CH2CO* dissociation into CH2* and CO* on the Al/Ru-terminated RuAl(110) surface by rev-vdW-DF2 (remark: the saddle is mainly another motion than the bond's breaking) → C–C distance at the transition state (breaking bond) 1.49 Å, ν_imag of the transition state (magnitude, slab frozen) 82 cm-1, net Bader charge of the adsorbate at the transition state -0.57 e, ZPE difference between transition state and initial state -0.03 eV